{"formula": "ordered Na0.5Li0.5H", "sg": "No. 123", "xc": "LDA", "energy of mixing from LiH and NaH in the Fm-3m structure [meV/atom]": 65.65}